Computed values

r²SCAN predicts that an O atom (bonded to 2 Ga and 1 Zn; 2.64 Å from the defect) at an O vacancy holding two H (charge +2; as one H on metal and a hydroxyl; the missing O was bonded to 1 In, 1 Ga and 1 Zn; nearest metals Zn at 1.9 Å, In at 2.1 Å, Ga at 2.7 Å, Zn at 3.4 Å and Zn at 3.4 Å) in a-InGaZnO4 at a low density of 5.53 g/cm³ (remark: such values missed their lab check; a learned potential made the glass) has an oxygen-17 quadrupolar coupling C_Q of 5.89 MHz and a η_Q of 0.26.